DFT results

vdW-DF-cx predicts that PbSnSTe (space group P21/m) has a volume of 28.5 Å³/atom.